[ωB97M-V/SMD//B3LYP-D4 with no outer waters] [Co(C3H4N2)(H2O)5]³⁺(aq), octahedral, singlet, ligand bound by 1 ring N, protonated at ring N; ligand, in any protonation state: imidazole (remark: a species may have a lower form): Wiberg bond order of the Co–N(ring) bond = 0.51, minimum Co–water Wiberg bond order = 0.28, max Wiberg BO for Co–aqua bonds = 0.36